* Ca2InSn5 (Pbam): DFT (r2SCAN) E_f -0.4 eV per atom
* Zn3MnO4 (I-42m): r2SCAN+U E_f -1.8 eV per atom
* Li2TlHgF8 (I-4m2): DFT (r2SCAN) E_f -2.1 eV per atom
* C8H8Cl2N4Pd (P-1): r2SCAN+rVV10 E_f 0.0 eV per atom